Computed values

We ran r2SCAN+SOC on Al$_{3}$Zn$_{5}$La$_{2}$ in C222, No. 21 and found that its DOS within ~0.4 eV of E$_{F}$ is 0.400 states/eV per atom.
When TiScN in Pnma, No. 62 is calculated with hybrid DFT (HSE06), the DOS within ~0.4 eV of E$_{F}$ is 0.513 states/eV per atom.